Relaxed structures from a DFT study of Ta on Nb's site at the 1/2⟨111⟩ edge dislocation in Nb (Im-3m)

They can include metastable forms and reference structures, such as a clean host or a free molecule. Learned potentials proposed many of the starting structures, and made any amorphous part.

The defect in the dipole's cell (Nb413Ta), relaxed in PBEsol with the first 230 atoms held:
414
Lattice="32.6508 0 0 0.5205 27.8185 -2.6723 0 0 8.0168" pbc="T T T"
Nb 25.284 17.039 -1.354
Nb 22.582 17.095 -1.353
Nb 23.793 21.912 -1.389
Nb 20.648 22.086 -1.402
Nb 17.668 22.239 -1.383
Nb 23.89 26.363 -1.35
Nb 20.927 26.477 -1.362
Nb 17.927 26.644 -1.361
Nb 14.924 26.809 -1.356
Nb 19.906 17.304 -1.349
Nb 17.246 17.505 -1.334
Nb 26.84 26.405 -1.327
Nb 3.302 5.685 -0.053
Nb 6.39 5.885 -0.086
Nb 21.847 19.557 -0.133
Nb 19.237 19.814 -0.052
Nb 19.835 24.319 -0.05
Nb 24.354 0.816 -0.009
Nb 21.44 0.858 -0.006
Nb 27.271 0.87 -0.011
Nb 18.482 0.978 -0.004
Nb 15.481 1.141 0.003
Nb 12.477 1.31 0.004
Nb 21.5 5.403 -0.008
Nb 24.36 5.384 -0.013
Nb 27.224 5.407 -0.016
Nb 18.624 5.462 0.002
Nb 30.104 5.469 -0.021
Nb 0.351 5.561 -0.037
Nb 15.724 5.557 0.021
Nb 12.765 5.692 0.037
Nb 21.573 10.046 -0.038
Nb 24.371 10.016 -0.019
Nb 27.172 10.042 0.006
Nb 18.805 10.137 -0.041
Nb 29.946 10.129 0.016
Nb 16.091 10.279 -0.03
Nb 13.425 10.468 -0.014
Nb 24.377 14.71 -0.019
Nb 21.621 14.776 -0.034
Nb 27.14 14.761 -0.001
Nb 18.927 14.946 -0.017
Nb 16.256 15.135 0.001
Nb 24.396 19.438 -0.031
Nb 25.882 24.14 0.009
Nb 22.866 24.154 -0.032
Nb 16.822 24.494 -0.044
Nb 9.659 5.895 0.06
Nb 4.67 8.166 1.25
Nb 7.227 8.385 1.241
Nb 20.5 3.145 1.339
Nb 23.394 3.094 1.328
Nb 26.281 3.11 1.319
Nb 17.57 3.249 1.349
Nb 29.187 3.184 1.31
Nb 32.135 3.3 1.299
Nb 2.482 3.455 1.286
Nb 5.515 3.633 1.29
Nb 8.533 3.694 1.328
Nb 20.587 7.726 1.312
Nb 23.418 7.691 1.316
Nb 26.255 7.699 1.328
Nb 29.085 7.746 1.334
Nb 17.778 7.8 1.318
Nb 31.895 7.833 1.331
Nb 15.009 7.916 1.344
Nb 2.006 7.959 1.305
Nb 20.691 12.442 1.295
Nb 23.449 12.367 1.309
Nb 26.223 12.377 1.333
Nb 28.975 12.471 1.346
Nb 17.977 12.588 1.302
Nb 15.299 12.77 1.318
Nb 23.482 17.05 1.316
Nb 26.185 17.077 1.317
Nb 20.791 17.225 1.321
Nb 18.135 17.444 1.333
Nb 24.929 21.908 1.348
Nb 21.684 22.006 1.252
Nb 18.651 22.197 1.285
Nb 21.92 26.427 1.311
Nb 24.873 26.358 1.333
Nb 27.831 26.449 1.347
Nb 18.929 26.586 1.311
Nb 15.924 26.755 1.314
Nb 14.587 3.4 1.363
Nb 11.556 3.588 1.361
Nb 12.324 8.103 1.392
Nb 9.76 8.363 1.449
Nb 22.695 19.476 2.53
Nb 31.067 5.497 2.647
Nb 1.327 5.598 2.631
Nb 4.307 5.744 2.611
Nb 7.445 5.911 2.619
Nb 22.504 10.029 2.639
Nb 19.723 10.1 2.63
Nb 16.988 10.227 2.637
Nb 22.532 14.739 2.639
Nb 19.82 14.884 2.649
Nb 20.125 19.745 2.602
Nb 17.428 19.921 2.644
Nb 20.848 24.253 2.623
Nb 17.82 24.44 2.623
Nb 22.415 0.834 2.666
Nb 25.322 0.824 2.663
Nb 19.474 0.93 2.667
Nb 28.252 0.904 2.662
Nb 16.484 1.085 2.673
Nb 13.477 1.254 2.675
Nb 19.585 5.438 2.669
Nb 22.454 5.392 2.662
Nb 25.314 5.388 2.658
Nb 28.182 5.424 2.655
Nb 16.697 5.521 2.687
Nb 13.761 5.641 2.702
Nb 10.708 5.841 2.738
Nb 25.306 10.019 2.662
Nb 28.101 10.064 2.683
Nb 30.86 10.171 2.688
Nb 14.311 10.4 2.653
Nb 11.655 10.622 2.663
Nb 25.303 14.714 2.66
Nb 17.146 15.073 2.667
Nb 25.23 19.433 2.723
Nb 23.873 24.131 2.653
Nb 26.89 24.174 2.693
Nb 5.519 8.267 3.889
Nb 22.733 21.94 3.919
Nb 21.468 3.121 4.008
Nb 24.356 3.092 3.997
Nb 27.246 3.13 3.988
Nb 18.552 3.208 4.018
Nb 30.165 3.218 3.98
Nb 0.478 3.348 3.967
Nb 15.587 3.345 4.031
Nb 12.568 3.525 4.036
Nb 6.523 3.672 3.973
Nb 9.539 3.677 4.014
Nb 21.529 7.71 3.985
Nb 24.364 7.689 3.992
Nb 27.2 7.711 4.003
Nb 18.711 7.77 3.987
Nb 30.025 7.771 4.008
Nb 0.172 7.871 3.996
Nb 15.926 7.873 4.006
Nb 2.905 8.016 3.965
Nb 13.208 8.029 4.043
Nb 8.07 8.384 3.988
Nb 21.606 12.408 3.969
Nb 24.373 12.36 3.989
Nb 27.144 12.4 4.012
Nb 18.876 12.534 3.97
Nb 16.19 12.708 3.986
Nb 24.383 17.029 3.989
Nb 21.682 17.154 3.994
Nb 19.022 17.378 4
Nb 16.354 17.561 4.016
Nb 19.643 22.148 3.95
Nb 16.693 22.278 3.967
Nb 22.907 26.388 3.986
Nb 25.856 26.374 4.014
Nb 19.931 26.53 3.982
Nb 16.925 26.699 3.984
Nb 10.613 8.295 4.126
Nb 26.003 21.923 4.066
Nb 23.555 19.439 5.239
Nb 20.999 19.66 5.246
Nb 23.385 0.819 5.338
Nb 26.294 0.843 5.334
Nb 20.46 0.89 5.339
Nb 29.24 0.946 5.333
Nb 17.484 1.03 5.343
Nb 14.479 1.197 5.348
Nb 20.543 5.418 5.339
Nb 23.407 5.386 5.333
Nb 26.268 5.395 5.329
Nb 29.142 5.445 5.326
Nb 32.032 5.528 5.313
Nb 2.31 5.639 5.299
Nb 5.342 5.82 5.266
Nb 23.437 10.02 5.318
Nb 26.24 10.027 5.343
Nb 20.645 10.069 5.304
Nb 17.893 10.18 5.306
Nb 15.199 10.337 5.321
Nb 12.541 10.544 5.335
Nb 23.452 14.719 5.317
Nb 26.226 14.729 5.34
Nb 20.717 14.826 5.315
Nb 18.036 15.011 5.334
Nb 18.34 19.873 5.304
Nb 24.876 24.126 5.34
Nb 21.859 24.197 5.301
Nb 18.825 24.383 5.294
Nb 15.83 24.543 5.306
Nb 17.661 5.49 5.352
Nb 14.746 5.596 5.37
Nb 11.752 5.76 5.393
Nb 8.58 5.912 5.356
Nb 29.026 10.093 5.359
Nb 31.768 10.217 5.36
Nb 26.088 19.455 5.444
Nb 31.147 3.257 6.648
Nb 1.477 3.4 6.634
Nb 3.794 8.084 6.621
Nb 6.368 8.347 6.551
Nb 22.526 12.383 6.646
Nb 19.78 12.485 6.64
Nb 22.432 3.104 6.676
Nb 25.318 3.097 6.667
Nb 19.529 3.174 6.687
Nb 28.215 3.155 6.657
Nb 16.581 3.294 6.699
Nb 13.58 3.459 6.709
Nb 10.547 3.64 6.699
Nb 7.53 3.692 6.659
Nb 19.647 7.746 6.658
Nb 22.473 7.699 6.658
Nb 25.31 7.691 6.669
Nb 28.143 7.726 6.677
Nb 16.848 7.834 6.669
Nb 30.961 7.8 6.679
Nb 1.093 7.912 6.66
Nb 14.101 7.968 6.701
Nb 8.903 8.386 6.742
Nb 25.299 12.364 6.67
Nb 28.062 12.431 6.688
Nb 17.082 12.647 6.652
Nb 14.409 12.833 6.669
Nb 11.458 8.194 6.768
Nb 27.982 17.197 -1.356
Nb 30.641 17.417 -1.363
Nb 0.674 17.587 -1.375
Nb 3.416 17.727 -1.368
Nb 6.194 17.785 -1.364
Nb 14.759 22.343 -1.365
Nb 11.88 22.41 -1.352
Nb 11.954 26.944 -1.353
Nb 9.033 27.005 -1.352
Nb 14.546 17.657 -1.321
Nb 8.996 17.803 -1.336
Nb 11.789 17.761 -1.319
Nb 27.051 21.976 -1.276
Nb 30.101 22.167 -1.312
Nb 33.04 22.282 -1.327
Nb 3.287 22.358 -1.334
Nb 6.157 22.43 -1.347
Nb 9.018 22.438 -1.347
Nb 29.823 26.549 -1.328
Nb 32.828 26.71 -1.335
Nb 3.171 26.86 -1.347
Nb 6.122 26.971 -1.349
Nb 30.233 0.993 -0.014
Nb 0.581 1.146 -0.026
Nb 3.584 1.306 -0.033
Nb 6.557 1.438 -0.029
Nb 9.505 1.443 -0.002
Nb 32.669 10.267 0.013
Nb 2.693 10.448 0.001
Nb 5.356 10.669 -0.003
Nb 10.761 10.688 -0.009
Nb 8.059 10.792 -0.005
Nb 29.843 14.924 -0.013
Nb 32.517 15.11 -0.025
Nb 2.558 15.287 -0.034
Nb 13.566 15.306 0.016
Nb 5.293 15.411 -0.028
Nb 10.831 15.423 0.014
Nb 8.061 15.463 -0.007
Nb 29.54 19.783 0.024
Nb 32.259 19.936 -0.008
Nb 2.396 20.04 -0.024
Nb 16.51 19.963 -0.017
Ta 5.229 20.107 -0.018
Nb 8.071 20.133 -0.007
Nb 10.902 20.116 0
Nb 13.719 20.061 -0.001
Nb 28.912 24.284 0.027
Nb 31.93 24.456 0.02
Nb 2.249 24.59 0.005
Nb 13.863 24.627 -0.031
Nb 5.172 24.687 -0.001
Nb 8.065 24.728 -0.01
Nb 10.952 24.708 -0.021
Nb 26.941 19.523 0.103
Nb 31.684 12.629 1.342
Nb 1.711 12.812 1.333
Nb 4.394 12.996 1.317
Nb 12.624 12.958 1.338
Nb 7.131 13.103 1.321
Nb 9.904 13.092 1.343
Nb 28.869 17.275 1.317
Nb 31.531 17.478 1.305
Nb 1.576 17.634 1.297
Nb 15.453 17.612 1.348
Nb 4.329 17.742 1.304
Nb 7.117 17.811 1.313
Nb 9.926 17.797 1.345
Nb 1.352 22.314 1.339
Nb 15.723 22.312 1.301
Nb 4.237 22.398 1.333
Nb 7.101 22.423 1.321
Nb 9.967 22.433 1.324
Nb 12.837 22.391 1.317
Nb 30.824 26.604 1.343
Nb 1.177 26.763 1.334
Nb 4.16 26.905 1.324
Nb 12.937 26.906 1.319
Nb 7.095 26.992 1.323
Nb 10.002 26.993 1.32
Nb 12.712 17.734 1.354
Nb 28.094 22.054 1.379
Nb 31.086 22.21 1.356
Nb 1.583 1.2 2.643
Nb 4.579 1.356 2.639
Nb 0.76 15.172 2.645
Nb 3.464 15.333 2.64
Nb 6.213 15.438 2.648
Nb 3.35 20.067 2.636
Nb 14.843 24.588 2.637
Nb 11.917 24.685 2.647
Nb 31.23 1.042 2.654
Nb 10.491 1.409 2.674
Nb 7.54 1.46 2.65
Nb 0.913 10.322 2.681
Nb 3.578 10.52 2.668
Nb 6.257 10.727 2.669
Nb 8.96 10.782 2.669
Nb 28.047 14.807 2.669
Nb 30.734 14.987 2.654
Nb 14.467 15.253 2.684
Nb 11.747 15.393 2.689
Nb 8.985 15.459 2.672
Nb 27.786 19.623 2.746
Nb 30.434 19.844 2.684
Nb 0.537 19.976 2.656
Nb 14.654 20.033 2.669
Nb 6.175 20.12 2.664
Nb 9.009 20.132 2.671
Nb 11.841 20.102 2.674
Nb 29.923 24.346 2.7
Nb 32.926 24.505 2.688
Nb 3.228 24.628 2.677
Nb 6.14 24.705 2.667
Nb 9.025 24.729 2.657
Nb 3.492 3.517 3.958
Nb 29.883 12.518 4.019
Nb 32.578 12.689 4.011
Nb 2.603 12.877 4.001
Nb 13.518 12.897 4.004
Nb 5.299 13.045 3.986
Nb 8.056 13.112 4
Nb 10.819 13.059 4.018
Nb 27.087 17.131 3.987
Nb 29.753 17.35 3.986
Nb 32.424 17.535 3.974
Nb 2.492 17.68 3.97
Nb 13.633 17.699 4.026
Nb 5.26 17.771 3.977
Nb 8.059 17.806 3.999
Nb 10.86 17.782 4.022
Nb 29.106 22.118 4.041
Nb 32.065 22.247 4.024
Nb 2.317 22.341 4.009
Nb 5.198 22.411 4.001
Nb 8.063 22.435 3.997
Nb 10.925 22.424 3.994
Nb 13.798 22.369 3.984
Nb 28.824 26.498 4.018
Nb 31.825 26.658 4.013
Nb 2.176 26.812 4.002
Nb 5.143 26.942 3.996
Nb 13.928 26.86 3.99
Nb 8.065 27.003 3.993
Nb 10.976 26.973 3.992
Nb 32.231 1.093 5.322
Nb 2.585 1.254 5.314
Nb 5.571 1.402 5.312
Nb 11.483 1.361 5.348
Nb 8.523 1.462 5.333
Nb 1.804 10.383 5.349
Nb 4.464 10.598 5.34
Nb 9.859 10.743 5.338
Nb 7.157 10.771 5.339
Nb 28.947 14.862 5.336
Nb 31.626 15.05 5.323
Nb 1.657 15.231 5.314
Nb 4.375 15.379 5.314
Nb 7.137 15.452 5.328
Nb 31.343 19.894 5.345
Nb 1.468 20.01 5.321
Nb 15.585 20.001 5.335
Nb 4.28 20.089 5.315
Nb 7.109 20.128 5.345
Nb 9.953 20.126 5.342
Nb 12.783 20.084 5.344
Nb 4.201 24.656 5.347
Nb 7.103 24.723 5.336
Nb 9.988 24.722 5.327
Nb 12.888 24.659 5.316
Nb 15.363 15.196 5.351
Nb 9.91 15.445 5.352
Nb 12.659 15.353 5.362
Nb 28.654 19.711 5.388
Nb 27.899 24.223 5.371
Nb 30.931 24.403 5.37
Nb 1.266 24.549 5.356
Nb 4.505 3.579 6.631
Nb 30.786 12.571 6.689
Nb 0.82 12.751 6.681
Nb 3.496 12.938 6.667
Nb 11.725 13.013 6.688
Nb 6.211 13.082 6.66
Nb 8.982 13.107 6.68
